Computed values

| Crystal | Symmetry | Case | Method | Remark | Result |
|---|---|---|---|---|---|
| BeZn2F6 | C222 | - | GGA-PBEsol | doubtful: the cell and its end members may not have kept one structure | formation energy referenced to the P6222 phases of BeF<sub>2</sub> and ZnF<sub>2</sub> 1.840 meV atom⁻¹ |
| Ge<sub>2</sub>SiN<sub>4</sub>(010) surface | P2<sub>1</sub>/m, #11 | 7.6 Å thin film | LDA | - | conduction band minimum below the vacuum level 5.25 eV |
| W2Mo3 | C2/m | (100) surface, 6.5 Å film | r²SCAN | doubtful: it includes the strain energy of another functional's geometry | surface energy σ 3.35 J/m² |
| Al<sub>2</sub>ScN<sub>3</sub> | P-3m1, #164 | neutral interstitial H, 36-site supercell, all Δμ = 0 relative to the elemental phases | GGA-PBE | - | defect formation energy 1.86 eV |
| HgCd<sub>3</sub>STe<sub>3</sub> | Pm, #6 | As incorporated on the Te sublattice (site 2 of 3), 1/12 substitution | GGA-PBEsol | - | cell parameter a 7.347 angstrom; cell parameter along the b axis 4.404 angstrom; length of lattice vector c 7.737 angstrom; average of the 4 shortest interatomic distances from the doping site 2.567 angstrom; lattice volume change on a per-atom basis -1.700 % |
| Ga<sub>5</sub>AlP<sub>3</sub>As<sub>3</sub> | Cm, #8 | - | PBEsol+D3 | - | CBM effective mass 0.11 m₀ |
| TiNiCu | I4mm | Fe substituting for Ni, 1 in 9 | GGA-PBE | doubtful: it includes the strain energy of another functional's geometry | energy of substitution 0.84 eV |
| Si3C | P3m1 | (11-20) surface, 8.4 Å film | PET-OMat-S (machine-learned potential) | - | surface energy σ 0.67 J/m² |
| ScYN<sub>2</sub>(110) surface | P4/mmm, #123 | 7.0 Å thin film | LDA | doubtful: the gap is so narrow that the bands may be crossed or inverted | calculated lowest direct bandgap 0.026 eV |
| wurtzite SnC | P63mc | (11-20) surface, 5.3 Å film, hydrogen-capped | PBE0@PBE | - | calculated lowest direct bandgap 4.869 eV |
| Mg<sub>2</sub>SrCS | P3m1, #156 | neutral S vacancy, 30-site supercell, all Δμ = 0 relative to the elemental phases | LAK | doubtful: it includes the strain energy of another functional's geometry | defect formation energy 4.59 eV |
| beta-V<sub>2</sub>Zn<sub>2</sub>O<sub>7</sub> | - | - | GGA-PBEsol | - | cell parameter a 6.425 angstrom; cell parameter along the b axis 8.508 angstrom; length of lattice vector c 4.988 angstrom; calculated density 4.326 g/cm³; average nearest-neighbor distance ⟨d<sub>NN</sub>⟩ 1.770 angstrom; interaxial angle β in the conventional cell 104.0 deg |